DFT results

Task: estimate the SevenNet-0 (machine-learned potential) result for Pb<sub>Sb</sub> in Hf<sub>6</sub>IrSb<sub>2</sub> [P31m] (1 of 6 replaced).
Answer: substitution energy 1.08 eV

Q: What does r2SCAN+D3(BJ) give for Sb<sub>Se</sub> (site 4 of 6) in ZrSn<sub>4</sub>S<sub>4</sub>Se<sub>6</sub> [P3m1] (1 of 18 replaced)?
A: The substitution energy is 1.88 eV.

Q: What does r2SCAN+rVV10 give for Ta substituting for Mo (site 2 of 2) in Ca3MoO6 [R-3] (1 in 4)?
A: The substitution energy is -1.21 eV.

Q: What does DFT (PBEsol) give for Li substituting for Mg in MgTaRuIr [F-43m] (1 in 8) (remark: doubtful)?
A: The substitution energy is 0.35 eV.

Task: estimate the MACE-MPA-0 (machine-learned potential) result for Ge<sub>Mg</sub> in MgSiO<sub>3</sub> post-perovskite (1 of 6 replaced).
Answer: substitution energy 4.73 eV

Q: What does DFT (PBEsol) give for Fe<sub>Ni</sub> (next to 6 Au and 6 Ni) in Ni<sub>7</sub>Au<sub>2</sub> [P-31m] (1 of 21 replaced)?
A: The substitution energy is -0.10 eV.

Task: estimate the vdW-DF-cx result for Pt<sub>Au</sub> (14-fold site) in CaAu<sub>6</sub>Si<sub>2</sub> [P4/mmm] (1 of 24 replaced) (remark: doubtful: it includes the strain energy of another functional's geometry).
Answer: substitution energy -0.12 eV

Q: What does r2SCAN+D3(BJ) give for Se<sub>As</sub> in TeAsI [C2/m] (1 of 12 replaced) (remark: doubtful)?
A: The substitution energy is 0.92 eV.